Calculated properties

TaIr2Cu (100) surface in I4/mmm, film thickness 5.9 Å
functional: PBEsol
work function: 4.91 eV

Ag3Sn (0001) surface in P6_3/mmc, film thickness 9.5 Å
functional: r2SCAN
work function: 4.35 eV

Sc2Sb in P4/nmm, (101) surface, 7.3 Å film
functional: PBEsol
work function: 2.62 eV

Fe3Ir8, thin (100)-oriented layer, approx. thickness: 8 Å, orientation: {510} (parent cubic basis), substitution: Co for outermost Ir
functional: HSE06
remark: doubtful
work function: 4.84 eV

NiAuSnSb, thin (11-20)-oriented layer, ca. 10 Å thick, in the ordered crystal's own setting, outermost Sn sites occupied by Ge
functional: rev-vdW-DF2
work function: 4.80 eV

Hf5MoFe4 in P4/mmm, (110) surface, 6.6 Å film
functional: PBEsol
work function: 4.41 eV

Rh3NiAl6 (11-20) surface in P3m1, film thickness 8.2 Å
functional: PBEsol
work function: 4.70 eV

CaPt2In in P63/mmc, (10-10) surface, 11.8 Å film
functional: mBEEF
work function: 3.90 eV

Hf2MoPd in P4/mmm, (110) surface, 9.3 Å film
functional: HSE06
work function: 4.15 eV

IrPt (100) surface in P4/nmm, film thickness 6.8 Å
functional: r²SCAN+SOC
work function: 5.00 eV

Pd4Ag in R-3m, (10-11) surface, 4.8 Å film
functional: HSE06
work function: 4.93 eV

NbMoN (101) surface in P4/nmm, film thickness 11.4 Å
functional: optB88-vdW
work function: 4.66 eV

Ni5Ge (010) surface in Cmmm, film thickness 10.4 Å
functional: PBEsol
work function: 5.02 eV

VNi2Zn (110) surface in P4/mmm, film thickness 9.0 Å
functional: PBEsol
work function: 4.61 eV

Sc2Rh4Pt2B (101) surface in I4/mmm, film thickness 13.8 Å
functional: PBEsol
work function: 4.96 eV

Ti6CrGa5 (001) surface in Immm, film thickness 6.0 Å
functional: PBEsol
work function: 4.30 eV

WTaAs3 in C2/m, (100) surface, 16.6 Å film
functional: HSE12s
work function: 4.99 eV

Pd8AuZn2 (001) surface in C2/m, film thickness 11.8 Å
functional: HSE12
work function: 4.70 eV

Sr2NiCu (11-20) surface in R3m, film thickness 4.2 Å
functional: BEEF-vdW
work function: 3.04 eV

CrRu3 in P-6m2, (11-20) surface, 6.7 Å film
functional: PBEsol
work function: 4.47 eV

alpha-Sr2CrO4 (001) surface, film thickness 18.8 Å
functional: PBEsol
work function: 2.53 eV

Ti2TaNbC3 in R3m, (11-20) surface, 4.6 Å film
functional: r2SCAN
work function: 3.53 eV

HfNb2Si2, (100) film, about 10 Å thick (on the ordered crystal's own axes)
functional: mBEEF
work function: 4.16 eV

Nb2VSe4 (010) surface in C2/m, film thickness 5.2 Å
functional: PBEsol
remark: not the ground state
work function: 4.75 eV

Mn2Ga2Sn in P-3m1, (10-10) surface, 3.8 Å film
functional: r2SCAN
work function: 4.10 eV

Mg2Sc3Cu (110) surface in P4/mmm, film thickness 6.9 Å
functional: r2SCAN
work function: 3.38 eV

MnP-type ZrTe (110) surface, film thickness 10.0 Å
functional: v2-sregTM
work function: 3.93 eV

NiCu3Al6 (11-20) surface in P3m1, film thickness 8.2 Å
functional: MS-PBEl
work function: 4.62 eV

IrCuO4 in I41md, (110) surface, 6.6 Å film
functional: PBEsol
work function: 6.45 eV

CaMgIn (100) surface in P4/nmm, film thickness 17.8 Å
functional: r2SCAN
work function: 3.28 eV

AuAg (10-10) surface in P-3m1, film thickness 9.9 Å
functional: HSE06
remark: doubtful: the cells may differ in a second way, such as a distortion that only some of them made, so their differences needn't come from the stated change
work function: 4.73 eV

Ta4FeZn in P4/mcc, (101) surface, 3.9 Å film
functional: r2SCAN
work function: 4.22 eV